Calculations on rhombohedral CuCoOSe (R3m, No. 160) with r2SCAN meta-GGA yield a conduction-band effective mass of 0.57 m_0.
Calculations on monoclinic ordered Ge0.5Si2.5N4 (Pm, No. 6) (-1.5% biaxial strain in the (001) plane) with DFT (PBE) yield a conduction-band effective mass of 0.47 m_0.
Calculations on tetragonal ordered SrZr0.5Hf0.5O3 (P4/mcc, No. 124) with DFT (PBEsol) yield a conduction-band effective mass of 0.67 m_0.
Calculations on orthorhombic Ba3SnTi2O9 (Cmm2, No. 35) with r2SCAN meta-GGA (remark: doubtful) yield a conduction-band effective mass of 1.09 m_0.